Crystal; System; Method; Remark; Result
the product complex of the gas-phase protolysis PtF6 + CH3OH → Pt(CH3O)F5 + HF; triplet; ωB97X-D3(BJ); -; "d(Pt–F) for the bond broken by the reaction 3.55 Å; platinum-fluorine bond order from Mayer analysis for the bond that the reaction breaks 0.04; d(H–O) for the bond broken by the reaction 2.82 Å; hydrogen-oxygen bond order from Mayer analysis for the bond that the reaction breaks 0.00; Pt–O separation for the bond created by the reaction 2.00 Å; Pt-O MBO (bond formed on reaction) 0.60"
initially bare Ge(100), with buckled dimers (p(2×2)), then modified (added F: 6.3 per nm²); recoil ejection of F from the surface, kick along the outward normal to the F atom, which has 1 F-Ge bond to the surface and is outermost, 1.28 nm² cell at 0 K, one trajectory after a recoil of 5.165 eV; r²SCAN molecular dynamics; -; "potential energy change ΔV at 7.84 fs along the trajectory 1.44 eV; potential energy change ΔV at 17.69 fs along the trajectory 2.93 eV; potential energy change ΔV at 30.83 fs along the trajectory 3.74 eV; potential energy change ΔV at 47.7 fs along the trajectory 4.19 eV; potential energy change ΔV at 67.21 fs along the trajectory 4.42 eV"
c-indium(III) oxide; Al_In–Mo_In pair, most stable geometry for each charge state; HSE06; "the supercell may bias an open shell's anisotropy; not checked against measurements"; "hydrostatic strain-induced shift in formation energy for charge state q = +1 at ΔV/V = -1.5%, with EF at the valence band maximum -254 meV; hydrostatic strain-induced shift in formation energy for charge state q = +1 at ΔV/V = +1.5%, with EF at the valence band maximum 242 meV; strain-induced change in formation energy of the defect in charge state +1 with the Fermi level at the valence band maximum, most favourable orientation, (001) biaxial strain of -2% -343 meV; change in defect formation energy at -1% strain under uniaxial stress along [110] for charge state +1, most favorable orientation, Fermi level at the VBM -78 meV; change in defect formation energy at +1% strain under uniaxial stress along [110] for charge state +1, most favorable orientation, Fermi level at the VBM 42 meV"
silicon oxidation by aqueous H2O2 in the cluster approximation (Si-Si bond of SiF3-SiH2SiH3); multistep oxidation in 1 M etchant with 3 extra explicit solvent waters; r²SCAN-D4/SMD//B3LYP-D4; "this method missed its lab check; in ωB97M-V/SMD it lies below a neighboring minimum, so is no barrier from that side"; ΔG‡(TS2, H transfer) measured from the separated reactants at 25 °C 15.2 kJ/mol
non-crystalline In-Zn oxide of metal composition In:Zn = 1:5; "Zn atom (bonded to 3 O; to 4 O without the defect; 2.11 Å from the defect) at an O vacancy (charge 0; the missing O was bonded to 1 In and 3 Zn; nearest metals Zn at 1.3 Å, Zn at 1.5 Å, Zn at 2.1 Å, In at 2.6 Å and In at 3.4 Å)"; HSE06 on r²SCAN geometries; "such values missed their lab check; a learned potential made the glass; includes a lasting rearrangement of the glass"; ⁶⁷Zn quadrupole coupling C_Q (eQV_zz/h) 35.1 MHz
a shorted capacitor of polar (Pca21) Hf0.5Zr0.5O2 (001) between Mo(110) electrodes; 8 cation planes thick, ordered alloy, bcc Mo strained to fit the film, abrupt single-domain model, polarization counted from cubic fluorite, with Hf in place of all the outermost cations at its top interface, polarized toward the top interface; PBEsol with a finer k-mesh on r²SCAN+rVV10 geometries; the same calculation in HSE06 missed its lab check; "conduction-band offset from the electrode Fermi level (P away from the interface) 1.34 eV; electron injection barrier at the electrode to which the polarization points 1.31 eV; hole SBH at the interface on the tail side of the polarization vector 2.70 eV; hole Schottky barrier height with polarization pointing toward the interface 2.73 eV"
aqueous conversion of [TeOF(OH)2]⁻ (seesaw, singlet) to [TeF(OH)4]⁻ (square pyramidal, singlet); balanced with H2O(l); ωB97M-V/SMD//B3LYP-D4 with no outer waters; not checked against measurements; standard Gibbs free energy change at 25 °C 26.2 kJ/mol
amorphous InGaZnO4 with 6.9 OH per nm²; band of the scissor of CH2 bonded to C and Zn (one mode per cell) at the reacting site after the step O-H* + ZnEt2 → O-ZnEt* + C2H6, 1.2 nm² cell; r²SCAN+rVV10; "not checked against measurements; one small patch, and a learned potential made the glass; noisy force constants; the product may have lower forms"; per-cell infrared absorption intensity for light polarized normal to the surface 0.8 km/mol